Simulation summary

We ran r2SCAN+rVV10 on Ag3VTe4 (P-43m) and found that its calculated density is 5.82 g cm⁻³, its energy above the convex hull of competing phases is 102 meV per atom and its E_coh is 3.18 eV/atom.
When CaHf2B6 (P6/mmm) is calculated with r²SCAN, the calculated density is 8.05 g cm⁻³, the energy above the convex hull of competing phases is 40 meV per atom, the E_coh is 6.57 eV/atom and the N(EF) is 0.19 per eV per atom.